According to SevenNet-l3i5 (machine-learned potential), Ru₂Pt₃Ag₃ [Pmm2] has a bulk modulus K of 175 GPa.
According to MS-B86bl, γ-iron disilicide ((111)-plane biaxial strain: +1.5%, cell clamped out of plane) has a N(E) within ~0.2 eV of E_F of 0.899 states/eV per atom, an average electron speed at the Fermi level of 4.000 10⁵ m/s, a strain energy per atom of 6.933 meV atom⁻¹ and a direction-averaged in-plane stress σ_ip (positive for tension) of 5.575 GPa.